DFT results

Calculations on Pt$_2$KP$_2$ [I4/mmm] (substrate: MgO(001)) with DFT (r2SCAN) yield a lattice mismatch strain with the MgO(001) substrate at the best simple match of 0.5 %, a misfit strain for the best symmetry-preserving match to MgO(001) of 0.5 % and a minimum coincidence cell area A$_{min}$ on MgO(001) for misfit up to 2% of 18 Å².